We ran HISS on near-interface Si_Hf in an a-HfO2/a-In3GaZn2O8 stack (site in the amorphous HfO2 film, 2.5 Å off interface 1, CN = 8 (O)) (remark: one site in one model; a metastable level in HSE06; involves a charge at which the stack's own anions bond to each other; the same calculation in HSE06 missed its lab check) and found that its trap energy E_T − E_V for the +2/+1 transition, with respect to the a-In3GaZn2O8 valence band is 1.97 eV.
When O interstitial near the amorphous Al2O3/amorphous In3GaZn2O8 interface (site 7.3 Å deep on the a-In3GaZn2O8 side of interface 2, coordination 1 In + 1 O + 1 Zn for q = +2, 2 In + 2 Zn for q = -2) is calculated with TASK (remark: one site in one model; one charge is only metastable; the glass itself may hold the carrier; not converged with the cell's size; the same calculation in HSE06 missed its lab check), the trap energy E_T − E_V for the +2/+1 transition, with respect to the a-In3GaZn2O8 valence band is -0.26 eV and the trap energy E_T − E_V for the +2/0 transition, with respect to the a-In3GaZn2O8 valence band is -0.12 eV.